Computed values

Compound & Space group & System & Functional & Result & lab value \\
\hline
Y₆ScGaN₈ & No. 12 & - & LDA & cell length a 21.70 Å; b 3.324 Å; length of lattice vector c 5.823 Å; ρ_calc 6.043 g cm⁻³; average nearest-neighbour interatomic distance 2.320 Å; β angle of the conventional unit cell 95.94 deg & - \\
Na₄CrO₄ & No. 2 & - & PBE+U & cell length a 5.751 Å; b 5.768 Å; length of lattice vector c 8.736 Å & - \\
Fe3NiP4 & Pm & - & PBEsol & cell length a 5.002 Å; b 3.223 Å; length of lattice vector c 5.589 Å; ρ_calc 6.451 g cm⁻³; average nearest-neighbour interatomic distance 2.205 Å; β angle of the conventional unit cell 90.30 deg & - \\
HgPbSTe & P4/mmm & at 1.5 GPa & PBE & cell length a 4.166 Å; length of lattice vector c 6.401 Å; ρ_calc 8.482 g cm⁻³; average nearest-neighbour interatomic distance 2.946 Å; average distance from the Pb site to its 6 nearest neighbors 3.031 Å & - \\
YSc₄InN₆ & No. 38 & biaxially strained by -1.2% in the (001) plane & r2SCAN & cell length a 4.560 Å; b 11.19 Å; length of lattice vector c 6.661 Å; ρ_calc 4.569 g cm⁻³; average nearest-neighbour interatomic distance 2.156 Å; shortest In–neighbor distance in the first coordination shell 2.222 Å & - \\
2H-SnS2 & P-3m1 & -0.5% biaxial strain in the (0001) plane & PBE+D3(BJ) & cell length a 3.652 Å; length of lattice vector c 5.804 Å; ρ_calc 4.529 g cm⁻³; average nearest-neighbour interatomic distance 2.579 Å; shortest Sn–neighbor distance in the first coordination shell 2.579 Å; longest center-to-vertex distance in the Sn coordination polyhedron 2.579 Å & SnS2 (P-3m1): a = 3.649, c = 5.902 Å (single crystal, grown by chlorine vapor transport, 730-680 C, X-ray diffraction); unstrained SnS2 (P-3m1): density = 4.5 g/cm³ (288 to 298 K) \\
YZrS₂ & No. 166 & pressurized to 3 GPa & PBE & cell length a 3.773 Å; length of lattice vector c 18.39 Å; ρ_calc 5.368 g cm⁻³; average nearest-neighbour interatomic distance 2.644 Å; shortest Y–neighbor distance in the first coordination shell 2.703 Å; longest center-to-vertex distance in the Y coordination polyhedron 2.703 Å & - \\
BiTaSe₄ & No. 8 & biaxially strained by +2% in the (100) plane & PBE+D3(BJ) & cell length a 12.28 Å; b 3.692 Å; length of lattice vector c 6.913 Å; ρ_calc 7.612 g cm⁻³; average nearest-neighbour interatomic distance 2.633 Å; shortest Se–neighbor distance in the first coordination shell 2.507 Å & - \\
In₂AlP₂Sb & No. 119 & biaxially strained by -0.75% in the (001) plane & PBE & cell length a 4.223 Å; length of lattice vector c 18.18 Å; ρ_calc 4.509 g cm⁻³; average nearest-neighbour interatomic distance 2.550 Å; shortest Al–neighbor distance in the first coordination shell 2.443 Å; longest center-to-vertex distance in the Al coordination polyhedron 2.443 Å & - \\
PbV3O4F6 & Fm-3m & - & PBE+U & cell length a 10.49 Å & - \\
Ge₃Si & No. 8 & biaxially strained by +3% in the (001) plane & PBEsol & cell length a 13.56 Å; b 4.100 Å; length of lattice vector c 11.06 Å; ρ_calc 4.421 g cm⁻³; average nearest-neighbour interatomic distance 2.441 Å; shortest Ge–neighbor distance in the first coordination shell 2.422 Å & - \\
Sr₂TiSnO₆ & No. 123 & - & PBEsol & cell length a 3.986 Å; length of lattice vector c 7.935 Å; ρ_calc 5.767 g cm⁻³; average nearest-neighbour interatomic distance 2.121 Å & - \\